crystal & symmetry & method & result \\
\hline
NaHgSe & No. 12 & HSE06 & computed band gap 2.3 eV \\
Ba$_2$SO & No. 58 & HSE06 & energy of mixing from BaO and BaS in the P63/mmc structure 105.8 meV/atom \\